DFT results

indium telluride In$_{3}$Te$_{4}$ (#166), uniaxial strain ∥ [0001]: -1.5%
functional: r2SCAN+D3(BJ)
lattice parameter a: 4.282 Å
cell parameter along the c axis: 40.63 Å
crystal density: 6.601 g/cm^3
average nearest-neighbor distance: 2.933 Å
min. In–1NN distance: 2.865 Å
distance from In to its farthest first-shell neighbor: 3.204 Å
lab value: unstrained In3Te4 (hR7, R-3m): a = 4.27, c = 40.9 Å

Fe-Co-Ni compound Fe$_{3}$Co$_{3}$Ni$_{4}$ (#156)
functional: EAM (force field)
remark: without LO-TO splitting
highest-frequency Γ mode without LO–TO splitting: 305 cm^-1

cesium sodium niobium oxide Cs$_{3}$NaNb$_{4}$O$_{12}$ (#229)
functional: PBEsol
electron effective mass: 0.38 m0

tantalum niobium tungsten telluride TaNb$_{2}$WTe$_{8}$ (#44)
functional: rVV10
volume per atom: 27.5 Å3/atom

Ti-Nb-Co-Al compound TiNb$_{3}$Co$_{7}$Al (#160)
functional: PBEsol
remark: doubtful
maximum local spin moment: 0.542 Bohr magnetons

SrAg2F8 (I422)
functional: r2SCAN
enthalpy of formation: -2.06 eV atom⁻¹

C$_{13}$H$_{12}$N$_{2}$O$_{2}$ (#2), (001) biaxial strain, ε = +2.4%
functional: RS-DDH
calculated smallest valence-to-conduction band gap at the same k-point: 5.526 eV

barium tungsten phosphide BaWP$_{3}$ (#12)
functional: r2SCAN
density of states within about 0.2 eV of the Fermi energy: 0.325 states/eV per atom

C$_{10}$H$_{12}$O$_{8}$ (#2), P = 4.5 GPa
functional: rVV10
remark: without LO-TO splitting
highest-frequency Γ mode without LO–TO splitting: 3165 cm^-1

Sr2CaCoS6 (P21/c), on the lattice of Sr2CaIrS6
functional: HSE06
calculated E$_{gap}$: 0.15 eV

Cu2ZnSnS4 (Pmc21)
functional: r2SCAN
energy relative to the ordered Pmn21 structure: 40.17 meV/atom

In4 Sb1 Se3 (#139)
functional: PET-OMAD-S (machine-learned potential)
remark: without LO-TO splitting
highest-frequency Γ mode without LO–TO splitting: 159 cm^-1

Ge1 Hf1 O8 Zn4 (#12)
functional: SevenNet-l3i5+D3(BJ) (machine-learned potential)
remark: without LO-TO splitting
highest-frequency Γ mode without LO–TO splitting: 683 cm^-1

L12 Pd$_{3}$Sn (#221), (111) biaxial strain, ε = -1.5%
functional: r2SCAN
reflectivity at 589 nm: 68.52 %
index of refraction n for 589 nm light: 3.197
k (589 nm): 4.796
index of refraction n for 193 nm light: 1.507
k (193 nm): 1.704

Sc3Co2Zn (P4/mmm)
functional: r2SCAN
remark: not the ground state; doubtful
volume per atom: 16.1 Å3/atom

Ti-Co-Al compound TiCoAl$_{2}$ (#123)
functional: TPSS
enthalpy of formation: -0.50 eV atom⁻¹